Calculated properties

* bismuth selenide iodide [P2₁/m]: SevenNet-l3i5+D3(BJ) (machine-learned potential) bulk modulus B 19 GPa
* Au5NiAs [P4/mmm]: DFT-LDA bulk modulus B 143 GPa
* Gd2Zn2Cu [C2/m]: PET-OMat-S (machine-learned potential) bulk modulus B 59 GPa
* Pt2GaSi [P21/m]: MACE-MPA-0 (machine-learned potential) bulk modulus B 148 GPa
* Re3Si [Fm-3m], on the lattice of Ti3Si: HSEsol bulk modulus B 233 GPa
* Al4 Ru5 W1 [P4/mmm]: DFT (PBEsol) bulk modulus B 235 GPa
* Al2 Ir3 Nb1 [P4/mmm]: DFT (PBEsol) bulk modulus B 261 GPa
* Co2 Fe5 Sn1 [I4/mmm]: DFT (PBEsol) bulk modulus B 182 GPa
* Co4 Cu2 Ni1 Rh1 [P4/mmm]: rVV10 bulk modulus B 184 GPa
* Cd1 Hg2 S5 Zn2 [R3m]: DFT (PBEsol) bulk modulus B 65 GPa
* Ag2 La4 Mg1 Zn1 [R3̄m]: HSE06 hybrid DFT bulk modulus B 44 GPa
* Mg2 O6 Sc1 W1 [C2/m]: SevenNet-0 (machine-learned potential) bulk modulus B 157 GPa